Calculated properties

PBEsol (partly with r2SCAN force constants) + T-matrix predicts that Hᵢ in zinc-blende GeSi (ordered model, q = -1) (remark: not checked against measurements; from a small supercell, whose images affect the defect strongly; the real, disordered material conducts heat much less well) has a phonon-scattering resonance frequency f_res of 2.2 THz.
r2SCAN+rVV10 predicts that (001)-oriented polar orthorhombic Hf₀.₅Zr₀.₅O₂ (space group Pca2_1) between short-circuited oxygen-terminated RuO₂(100) electrodes (8 cation planes thick, ordered alloy, rutile RuO2 strained to fit the film, abrupt single-domain model, polarization counted from cubic fluorite, polarized from bottom to top, with one O moved from the film's outermost layer into the electrode at the top interface, one per 79 Å², neutral cell, planes counted from the interface that the polarization points away from) (remark: not checked against measurements; the moved atom left the layer that it was put in; the defect is spread over several sites; the film became distorted at an interface) has an out-of-plane polar cation–anion displacement in cation layer 2 of 0.08 angstrom, an out-of-plane polar cation–anion displacement in cation layer 3 of 0.17 angstrom, an out-of-plane polar cation–anion displacement in cation layer 4 of 0.17 angstrom, an out-of-plane polar cation–anion displacement in cation layer 5 of 0.18 angstrom, an out-of-plane polar cation–anion displacement in cation layer 6 of 0.18 angstrom and an out-of-plane polar cation–anion displacement in cation layer 7 of 0.18 angstrom.
r²SCAN predicts that a Ga atom (neighbours O at 1.81, 1.84 and 1.88 Å; nearest metal Zn at 2.93 Å; 1.62 Å from the defect) with the most spin in its sphere at an O vacancy (charge +1; the missing O was bonded to 1 In, 1 Ga and 2 Zn; nearest metals Ga at 1.6 Å, Zn at 1.8 Å, In at 2.6 Å, Zn at 2.8 Å and Ga at 3.4 Å) in non-crystalline In–Ga–Zn oxide with [In]:[Ga]:[Zn] = 1:3:2 (remark: a learned potential made the glass; this form is never the stable one in HSE06) has a Ns↑ − Ns↓ in the atom's PAW sphere of 0.108 electrons, a l = 1 projected spin population in the atom's PAW augmentation sphere of 0.114 electrons and a d-orbital spin population in the atom's PAW sphere of 0.004 electrons.
rev-vdW-DF2//r2SCAN+rVV10 gives the ligand transfer F* + AlCl3 → Cl* + AlFCl2, which hands Cl to a top Zr atom (originally bonded to 6 F) on ZrF₄(100) in the β phase (simulation cell with a 1.54 nm² cross-section parallel to the surface) (remark: r2SCAN+rVV10 missed its lab check on barriers; a higher saddle may lie on the way; a lower path may exist) a ΔE‡ relative to the adsorbed state of 0.06 eV, an ETS relative to the separated reactants of -1.26 eV, a reverse activation energy from the adsorbed products of 0.14 eV and an overall barrier including desorption (largest rise from any state to a later one) of 1.43 eV.